* amorphous hafnium titanium oxide (Hf0.5Ti0.5O2): DFT-r2SCAN (remark: a learned potential made the glass) ε(0) 24.5
* a-Se-S-Ge-Ag (28 at.% S, 17 at.% Ge and 10 at.% Ag, balance Se): r²SCAN with HSE06's shift (remark: a learned potential made the glass) refractive index at 1550 nm 2.651
* a-SiBMgON (20.2 at.% Si, 10.7 at.% B, 8.7 at.% Mg, 51.4 at.% O and 9.1 at.% N): DFT-r2SCAN (remark: a learned potential made the glass) ε(0) 5.65
* a-Te-Ge-Se (27 at.% Ge and 22 at.% Se, balance Te): DFT-r2SCAN (remark: a learned potential made the glass) ε(0) 18.2